{"compound": "VS3", "space_group": "P21/m", "method": "r2SCAN+rVV10", "formation energy [eV per atom]": -0.8}
{"compound": "HfMoO₄", "space_group": "I4₁/amd", "method": "r2SCAN+U", "formation energy [eV per atom]": -2.9}
{"compound": "Sr₂Hf₇O₁₆", "space_group": "R3̄", "method": "r2SCAN", "formation energy [eV per atom]": -3.7}
{"compound": "In3S2", "space_group": "R-3m", "method": "r2SCAN+rVV10", "formation energy [eV per atom]": -0.5}
{"compound": "Zn₃Mo₂O₈(TeO₃)", "space_group": "C2/m", "method": "r2SCAN+U", "formation energy [eV per atom]": -1.7}
{"compound": "Cs₂Te₃", "space_group": "Cmc2₁", "method": "HSEsol", "formation energy [eV per atom]": -0.9}
{"compound": "Rb2Ag2Zn", "space_group": "R-3m", "method": "r2SCAN", "formation energy [eV per atom]": 0.0}
{"compound": "Cu₂MoO₅", "space_group": "C2/m", "method": "r2SCAN+rVV10", "formation energy [eV per atom]": -1.4}
{"compound": "K2Cu2Te5", "space_group": "Cmcm", "method": "r2SCAN+rVV10", "formation energy [eV per atom]": -0.5}
{"compound": "Na₅Pb", "space_group": "C2/m", "method": "r2SCAN", "formation energy [eV per atom]": -0.1}
{"compound": "Gd4Mo4O11", "space_group": "Pbam", "method": "r2SCAN", "formation energy [eV per atom]": -2.9}
{"compound": "Ga3AlN4", "space_group": "Pm", "method": "r2SCAN+rVV10", "formation energy [eV per atom]": -1.0}
{"compound": "ilmenite-type MgTiO₃", "method": "r2SCAN+rVV10", "formation energy [eV per atom]": -3.3, "experiment": "formation enthalpy = -1576.2 kJ/mol"}
{"compound": "YNiIn", "space_group": "P6̄2m", "method": "r2SCAN", "formation energy [eV per atom]": -0.5}
{"compound": "BaMg₂Se₃", "space_group": "Immm", "method": "r2SCAN+rVV10", "formation energy [eV per atom]": -1.8}
{"compound": "RbCuHfTe₃", "space_group": "P2₁/m", "method": "HSE06", "formation energy [eV per atom]": -0.9}
{"compound": "La₄Cu₃Bi₈", "space_group": "P4̄2m", "method": "r2SCAN", "formation energy [eV per atom]": -0.7}
{"compound": "Sr₅CaO₆", "space_group": "C2/m", "method": "r2SCAN", "formation energy [eV per atom]": -3.0}
{"compound": "Y₄BSe₃", "space_group": "R3̄m", "method": "r2SCAN+rVV10", "formation energy [eV per atom]": -1.6}
{"compound": "TiO(SO₄)", "space_group": "Pnma", "method": "HSEsol", "formation energy [eV per atom]": -2.2, "experiment": "TiO(SO4) (phase not stated): formation enthalpy = -1637 kJ/mol (298 K)"}
{"compound": "InSe3", "space_group": "P1", "method": "r2SCAN+rVV10", "formation energy [eV per atom]": -0.4}
{"compound": "SrCdS2", "space_group": "Pnma", "method": "r2SCAN", "formation energy [eV per atom]": -1.6}
{"compound": "K₄CdAs₂", "space_group": "R3̄m", "method": "r2SCAN", "formation energy [eV per atom]": -0.6}
{"compound": "PbSe2", "space_group": "P-3m1", "method": "optB86b-vdW", "formation energy [eV per atom]": -0.1}
{"compound": "Hf2ZrGaC", "space_group": "Cmcm", "method": "r2SCAN", "formation energy [eV per atom]": -0.8}
{"compound": "BaAg6O4", "space_group": "Pnna", "method": "HSE06", "formation energy [eV per atom]": -0.6}
{"compound": "Ba₃Pt₄In₄", "space_group": "I4̄3m", "method": "r2SCAN", "formation energy [eV per atom]": -0.8}
{"compound": "Ho2PoS2", "space_group": "Immm", "method": "HSE06", "formation energy [eV per atom]": -2.0}
{"compound": "MgZrN₂", "space_group": "I4₁/amd", "method": "r2SCAN", "formation energy [eV per atom]": -1.6}
{"compound": "NdYBr₃", "space_group": "C2/m", "method": "r2SCAN+rVV10", "formation energy [eV per atom]": -1.8}
{"compound": "MgSiAsP", "space_group": "Cc", "method": "r2SCAN", "formation energy [eV per atom]": -0.5}
{"compound": "Bi₇Ta₃O₁₈", "space_group": "P1", "method": "r2SCAN+rVV10", "formation energy [eV per atom]": -2.1}